DFT results

amorphous Sn59Zn41 oxide was studied in r2SCAN with HSE06's shift (remark: a learned potential made the glass), where its optical constant n at 633 nm equals 2.078.

HfO2-MgO-TiO2 glass (molar ratio 71:16:13) was studied in r2SCAN with HSE06's shift (remark: a learned potential made the glass), where its theoretical optical gap E_opt from Tauc extrapolation equals 4.361 eV and its optical constant n at 633 nm equals 2.099.

Within r2SCAN+rVV10, amorphous Sb24Se76 (remark: a learned potential made the glass; this method failed its lab check; its conductivities tend to be low) is found to have an AF thermal conductivity at 100 K of 0.132 W/(m·K), an AF thermal conductivity at 150 K of 0.138 W/(m·K), an AF thermal conductivity at 200 K of 0.140 W/(m·K), an AF thermal conductivity at 250 K of 0.142 W/(m·K), an AF thermal conductivity at 400 K of 0.143 W/(m·K) and an AF thermal conductivity at 500 K of 0.143 W/(m·K).

Within r2SCAN+rVV10, amorphous In77Zn13Ge10 oxide (remark: a learned potential made the glass; this method failed its lab check; its conductivities tend to be low) is found to have an AF thermal conductivity at 100 K of 0.434 W/(m·K), an AF thermal conductivity at 150 K of 0.561 W/(m·K), an AF thermal conductivity at 200 K of 0.647 W/(m·K), an AF thermal conductivity at 250 K of 0.705 W/(m·K), an AF thermal conductivity at 400 K of 0.791 W/(m·K) and an AF thermal conductivity at 500 K of 0.816 W/(m·K).

Within r2SCAN+rVV10, Se65Ge26Te9 glass (remark: a learned potential made the glass) is found to have a density of 4.294 g/cc, a Young's modulus E of 13.000 GPa, an average atomic coordination of 2.537, an average nearest-neighbor bond length of 2.407 angstrom and a formation energy of -0.142 eV/atom.

Within r2SCAN+rVV10, SiO2-TiO2-Al2O3 glass (molar ratio 67.7:26.5:5.8) (remark: a learned potential made the glass; this method failed its lab check; its conductivities tend to be low) is found to have an AF thermal conductivity at 600 K of 1.06 W/(m·K).

Within r2SCAN with HSE06's shift, non-crystalline hafnium zirconium oxide (Zr/(Hf+Zr) = 0.36) (remark: a learned potential made the glass) is found to have a theoretical optical gap E_opt from Tauc extrapolation of 5.230 eV and an optical constant n at 633 nm of 2.126.

Holes trapped by the film itself in amorphous InGaZnO4 (mean over sites) was studied in HSE06 (remark: this method missed its lab check; a learned potential made the glass; only 1 of 6 sites gave a value), where its +1 → +2 charge transition level above the valence band top, atoms fixed in the relaxed structure of charge state +1 equals -0.69 eV and its vertical transition level (+1 → +2), depth below the conduction band minimum equals 3.39 eV.

Se65Te27As8 glass was studied in r2SCAN with HSE06's shift (remark: a learned potential made the glass), where its optical constant n at 1550 nm equals 3.374.

amorphous As30Ge15Sb13Te42 was studied in r2SCAN with HSE06's shift (remark: a learned potential made the glass; this method failed a lab check: Tauc gap, between like materials), where its theoretical optical gap E_opt from Tauc extrapolation equals 0.543 eV.

Within r2SCAN+rVV10, Si0.81Ca0.19O0.94N0.58 glass (remark: a learned potential made the glass; the cells have voids) is found to have an optical dielectric constant of 2.98 and a zero-frequency dielectric constant of 8.04.

ZrO2-TiO2-HfO2-MgO glass (molar ratio 47:31:11:11) was studied in r2SCAN+rVV10 (remark: a learned potential made the glass), where its minimum thermal conductivity κ_min at 300 K from the Cahill model equals 1.1 W/(m·K), its Cahill-Pohl lower limit to the thermal conductivity at high T equals 1.3 W/(m·K), its vL equals 6.10 km/s and its transverse sound speed cT equals 3.12 km/s.